crystal & symmetry & functional & remark & result & experiment \\
\hline
Al₂ZrO₅ & #63 & HLE16 & - & mh* (harmonic average over directions) 1.445 m₀ & - \\
Pb3SnTe4 & P4/mmm & GFN1-xTB (tight binding) & - & average volume per atom 28.9 Å3/atom & - \\
Ta2CrMn2Co & C2/m & vdW-DF-cx & - & average volume per atom 12.8 Å3/atom & - \\
Nb2IrCu & P4/mmm & WC & - & average volume per atom 15.2 Å3/atom & - \\
SrAuGa₃ & #107 & r2SCAN meta-GGA & - & room-temperature resistivity 16.0 micro-ohm cm & - \\
AuNa₂Ag & #119 & DFT (PBEsol) & doubtful: the cell and its end members may not have kept one structure & mixing enthalpy with respect to I4/mmm AuAg₃ and I4/mmm AuNa₃ -8.916 meV per atom & - \\
Ta₂NbIn & #123 & PBEsol+DMFT & - & maximum dynamically screened moment of a d shell in the paramagnetic state 0.020 Bohr magnetons; largest equal-time local magnetic moment of any d shell 1.673 Bohr magnetons; ratio of the quasiparticle effective mass to the band mass 1.018 & - \\
SrZn2GaSn & Imm2 & DFT (PBEsol) & - & wavenumber of the lowest-lying optical phonon at the Brillouin zone centre (negative if imaginary) 56.29 1/cm & - \\
RbLiZnO2 & P3m1 & r2SCAN meta-GGA & - & E_form -1.65 eV per atom & - \\
SrPtO₃ & #74 & HISS & - & average volume per atom 12.1 Å3/atom & - \\
Nb₈V & #139 & r2SCAN meta-GGA & - & electronic density of states near the Fermi level (within about 0.2 eV) 1.448 states/eV per atom & - \\
3R-tungsten disulphide & - & HSE12s & - & calculated E_gap 1.50 eV & optical gap 2.07 eV (3R) \\